1. rutile TiO2 [P42/mnm], Fe on Ti's site, charge -1, spin 5/2, about D2h symmetry, nucleus: Ti with 6 O at 1.90 to 2.05 Å, 3.51 Å from the atom with the most spin, mean of 4 alike: r²SCAN on HSE06 geometries (remark: hardly checked against measurements for such a metal; in a test radical the isotropic part was over 25% off the all-electron value) isotropic part of the ⁴⁷Ti hyperfine tensor -0.54 MHz, axial component of the ⁴⁷Ti hyperfine tensor, (A∥ − a_iso)/2 -0.15 MHz